Calculations on Cl hopping between interstitial positions in TiSi₂ (space group Cmcm, orthorhombic) (on the way Cl takes a site of Si and pushes that atom out, at the highest saddle for diffusion within the (010) plane, Cl next to 4 Si and 1 Ti, host Si displaced off the lattice sites) with r2SCAN meta-GGA yield a shortest Cl-Si distance of 2.11 Å, a shortest Cl-Ti distance of 2.24 Å, a distance of Cl from the nearest ideal Si site (a vacated one) of 1.07 Å and a length of Cl's hop of 2.23 Å.